Simulation summary

Ge3Sb4 (Fd-3m, cubic) | PET-OMAD-S (machine-learned potential) | frequency of the lowest Γ-point optical mode (negative values denote imaginary frequencies) -42.20 cm-1
Rb2HfCl6 (Fm-3m, cubic), lattice fixed to that of Cs2HfCl6 | DFT (PBE) | frequency of the lowest Γ-point optical mode (negative values denote imaginary frequencies) -26.87 cm-1
KTlCl2 (P-3m1, trigonal) | DFT (r2SCAN) | frequency of the lowest Γ-point optical mode (negative values denote imaginary frequencies) 42.31 cm-1
AlHfN2F (P-6m2) | PET-MAD-S 1.6 (machine-learned potential) | frequency of the lowest Γ-point optical mode (negative values denote imaginary frequencies) 156.7 cm-1
cubic ZnSe, biaxial ε_∥ = +3%, (001) plane | DFT (PBE) | frequency of the lowest Γ-point optical mode (negative values denote imaginary frequencies) 200.3 cm-1
KNaH2O2 (Pm, monoclinic) | PBE+D3 | frequency of the lowest Γ-point optical mode (negative values denote imaginary frequencies) -266.5 cm-1
MgH2O2, atomically thin sheet | DFT (r2SCAN) | frequency of the lowest Γ-point optical mode (negative values denote imaginary frequencies) 283.7 cm-1
double perovskite Ba2YNbO6 | DFT (PBEsol) | frequency of the lowest Γ-point optical mode (negative values denote imaginary frequencies) -103.2 cm-1
MgHgHF3 (Cmcm, orthorhombic) | SevenNet-0 (machine-learned potential) | frequency of the lowest Γ-point optical mode (negative values denote imaginary frequencies) -30.26 cm-1
Ta2V2CN3 (C2/m) | MACE-MPA-0 (machine-learned potential) | frequency of the lowest Γ-point optical mode (negative values denote imaginary frequencies) 99.80 cm-1
WMoO6 (Pmm2) | DFT (PBEsol) | frequency of the lowest Γ-point optical mode (negative values denote imaginary frequencies) -287.5 cm-1
Hf2Zr2CN2 (R3m, rhombohedral) | SevenNet-l3i5 (machine-learned potential) | frequency of the lowest Γ-point optical mode (negative values denote imaginary frequencies) 65.71 cm-1